Simulation summary

r2SCAN meta-GGA predicts that TiTaIn<sub>2</sub> (P4/mmm) has a N(E<sub>F</sub>) of 0.46 per eV per atom.
r2SCAN+rVV10 gives AgCuBr<sub>2</sub> (Cm) a m*<sub>e</sub> (∥ layers) of 0.42 m0, a m*<sub>DOS</sub> (electrons) of 0.37 m0, an effective density of states at the conduction band edge at 300 K of 5.7e+18 cm⁻³, a ΔE to next CB of 2.35 eV, a hole effective mass of 1.7 m0 and a m<sub>h</sub>* (∥ layers) of 1.3 m0.
r2SCAN meta-GGA predicts that YInWO<sub>6</sub> (P4<sub>2</sub>nm) has a B<sub>0</sub> of 183 GPa.
r2SCAN+rVV10 gives K2PaNpSe4 (P2/m) a magnitude of the Pa spin magnetic moment with spin-orbit coupling of 1.18 μ_B, a magnitude of the Np spin magnetic moment with spin-orbit coupling of 3.64 μ_B and a total spin moment (SOC included) of 5.80 μB per formula unit.